First-principles data

CaBiO3 (No. 12) | r²SCAN | energy spacing of the two uppermost valence bands 1.44 eV